Computed values

1. Cs2LiAuI6 [I4/mmm, No. 139]: r2SCAN+rVV10 E_f -1.00 eV atom⁻¹
2. Fr2KYCl6 [I4/m, No. 87]: r2SCAN0 volume 35.2 Å³ per atom
3. Mn2CrO6 [P-1]: r2SCAN+U ρ_calc 4.85 g/cm^3, decomposition energy (negative if stable) 21 meV/atom
4. orthorhombic yttrium orthocobaltite: DFT-r2SCAN ρ_calc 6.37 g/cm^3, decomposition energy (negative if stable) -9 meV/atom
5. Li11Mn5SbO18 [C2, No. 5]: r2SCAN+U E_f -2.15 eV atom⁻¹
6. Cs6PtSeI2 [P4mm, No. 99]: r2SCAN+rVV10 volume 46.5 Å³ per atom
7. CaThNi4 [F-43m, No. 216]: DFT-r2SCAN magnetization M 0.00 μB/atom
8. indium monobismuthide [P6/mmm, No. 191]: DFT-r2SCAN magnetization M 0.00 μB/atom
9. Na2NiIO6 [P21/c]: r2SCAN+U E_f -1.02 eV atom⁻¹
10. Be2CrO4H [P-3m1, No. 164]: r2SCAN+rVV10 maximum magnetic moment on an individual atom 2.30 μB, magnetisation μ0M 0.00 T, energy advantage of parallel spin alignment over the best alternative arrangement -137 meV per magnetic atom
11. LiTlBeF4 [P6_3, No. 173]: DFT-HSE06 volume 14.9 Å³ per atom
12. VBO4 [I-4], temperature: 1200: PET-MAD corrected by r2SCAN, by heating in classical dynamics temperature of the first symmetry change of the time-averaged structure in molecular dynamics with a DFT-corrected potential 188 K